formula, symmetry, theory, result
orthorhombic Na3VO2S2, Pbca, r²SCAN shifted to the HSE06 gap, refractive index at long wavelengths 2.00; electronic permittivity 3.99; refractive index at 589 nm 2.11; birefringence at long wavelengths 0.151; birefringence at 589 nm 0.222; Abbe number 10
monoclinic TlCaMnCl5, C2/c, r²SCAN+U+rVV10 shifted to the HSE06 gap, refractive index at long wavelengths 1.76; electronic permittivity 3.10; refractive index at 589 nm 1.79; birefringence at long wavelengths 0.035; birefringence at 589 nm 0.038; Abbe number 33
orthorhombic RbMgAuSe2, Cmme, r²SCAN+rVV10 shifted to the HSE06 gap, refractive index at long wavelengths 2.27; electronic permittivity 5.16; refractive index at 589 nm 2.40; birefringence at long wavelengths 0.068; birefringence at 589 nm 0.062; Abbe number 12
C10H10N2O2, P21/c, r²SCAN+rVV10 shifted to the HSE06 gap, refractive index at long wavelengths 1.75; electronic permittivity 3.05; refractive index at 589 nm 1.79; birefringence at long wavelengths 0.204; birefringence at 589 nm 0.226; Abbe number 19
rhombohedral Pa2O4Se, R-3m, r²SCAN shifted to the HSE06 gap + SOC, refractive index at long wavelengths 3.00; electronic permittivity 9.03; refractive index at 589 nm 3.47; birefringence at long wavelengths 0.031; birefringence at 589 nm 0.233; onset of direct absorption at 1 per μm 1.51 eV
tetragonal CsRbK2OBr2, I4mm, r²SCAN+rVV10 shifted to the HSE06 gap, refractive index at long wavelengths 1.65; electronic permittivity 2.73; refractive index at 589 nm 1.70; birefringence at long wavelengths 0.077; birefringence at 589 nm 0.106; onset of direct absorption at 1 per μm 2.58 eV
rhombohedral Tl3Bi3NpSe8, R-3m, r²SCAN+rVV10 shifted to the HSE06 gap, refractive index at long wavelengths 3.49; electronic permittivity 12.2; refractive index at 589 nm 4.43; birefringence at long wavelengths 0.013; birefringence at 589 nm 0.057; onset of direct absorption at 1 per μm 1.42 eV
monoclinic Li3GdAt6, C2, r²SCAN+rVV10 shifted to the HSE06 gap, refractive index at long wavelengths 2.12; electronic permittivity 4.49; refractive index at 589 nm 2.20; birefringence at long wavelengths 0.013; birefringence at 589 nm 0.017; Abbe number 19
tetragonal barium yttrium niobate (Ba2YNbO6), I4/m, r²SCAN shifted to the HSE06 gap, refractive index at long wavelengths 2.05; electronic permittivity 4.22; refractive index at 589 nm 2.10; birefringence at long wavelengths 0.007; birefringence at 589 nm 0.008; Abbe number 31
orthorhombic C12H14Cl2N2, Pnnm, r²SCAN+rVV10 shifted to the HSE06 gap, refractive index at long wavelengths 1.83; electronic permittivity 3.36; refractive index at 589 nm 1.92; birefringence at long wavelengths 0.195; birefringence at 589 nm 0.236; Abbe number 9.9
CaFeSn(PO4)3, R3c, r²SCAN+U shifted to the HSE06 gap, refractive index at long wavelengths 1.67; electronic permittivity 2.79; refractive index at 589 nm 1.70; birefringence at long wavelengths 0.021; birefringence at 589 nm 0.019; Abbe number 34
trigonal CsAgGeF6, P312, r²SCAN shifted to the HSE06 gap, refractive index at long wavelengths 1.42; electronic permittivity 2.01; refractive index at 589 nm 1.42; birefringence at long wavelengths 0.005; birefringence at 589 nm 0.005; Abbe number 81
tetragonal ordered SrSe0.8S0.2, I4/mmm, r²SCAN+rVV10 shifted to the HSE06 gap, refractive index at long wavelengths 2.16; electronic permittivity 4.65; refractive index at 589 nm 2.26; birefringence at long wavelengths 0.001; birefringence at 589 nm 0.001; Abbe number 15
trigonal KNaPdF6, P312, r²SCAN shifted to the HSE06 gap, refractive index at long wavelengths 1.52; electronic permittivity 2.31; refractive index at 589 nm 1.54; birefringence at long wavelengths 0.017; birefringence at 589 nm 0.018; Abbe number 33
Ag2AlBS4, I-4, r²SCAN shifted to the HSE06 gap, refractive index at long wavelengths 2.41; electronic permittivity 5.83; refractive index at 589 nm 2.52; birefringence at long wavelengths 0.075; birefringence at 589 nm 0.084; Abbe number 17
cubic Fr2LiSbCl6, Fm-3m, r²SCAN+rVV10 shifted to the HSE06 gap, refractive index at long wavelengths 1.94; electronic permittivity 3.75; refractive index at 589 nm 2.00; Abbe number 19; onset of direct absorption at 1 per μm 4.14 eV; computed onset above band gap 0.40 eV
tetragonal CuAt, I4/m, r²SCAN+rVV10 shifted to the HSE06 gap, refractive index at long wavelengths 2.67; electronic permittivity 7.13; refractive index at 589 nm 2.75; birefringence at long wavelengths 0.045; birefringence at 589 nm 0.181; onset of direct absorption at 1 per μm 1.21 eV
triclinic C16H12BrNO, P-1, r²SCAN+rVV10 shifted to the HSE06 gap, refractive index at long wavelengths 1.87; electronic permittivity 3.49; refractive index at 589 nm 1.94; birefringence at long wavelengths 0.274; birefringence at 589 nm 0.318; Abbe number 16
monoclinic Ra3IrO6, C2/m, r²SCAN shifted to the HSE06 gap, refractive index at long wavelengths 2.28; electronic permittivity 5.21; refractive index at 589 nm 2.60; birefringence at long wavelengths 0.068; birefringence at 589 nm 0.192; onset of direct absorption at 1 per μm 2.29 eV
trigonal KSmMgCl6, P-31c, r²SCAN+rVV10 shifted to the HSE06 gap, refractive index at long wavelengths 1.66; electronic permittivity 2.75; refractive index at 589 nm 1.68; birefringence at long wavelengths 0.024; birefringence at 589 nm 0.026; Abbe number 44
K4CuSi2O7, P-1, r²SCAN shifted to the HSE06 gap, refractive index at long wavelengths 1.55; electronic permittivity 2.41; refractive index at 589 nm 1.57; birefringence at long wavelengths 0.091; birefringence at 589 nm 0.105; Abbe number 45
monoclinic BaAgAuSiTe4, C2, r²SCAN shifted to the HSE06 gap + SOC, refractive index at long wavelengths 3.23; electronic permittivity 10.4; refractive index at 589 nm 3.61; birefringence at long wavelengths 0.277; birefringence at 589 nm 0.460; onset of direct absorption at 1 per μm 0.42 eV
Li2MgTeSe4, Imma, r²SCAN shifted to the HSE06 gap, refractive index at long wavelengths 3.47; electronic permittivity 12.1; refractive index at 589 nm 4.78; birefringence at long wavelengths 0.206; birefringence at 589 nm 1.264; onset of direct absorption at 1 per μm 1.47 eV
monoclinic NaMoSiO5, C2/c, r²SCAN+U shifted to the HSE06 gap, refractive index at long wavelengths 2.26; electronic permittivity 5.12; refractive index at 589 nm 1.83; birefringence at long wavelengths 0.493; birefringence at 589 nm 0.550; onset of direct absorption at 1 per μm 1.33 eV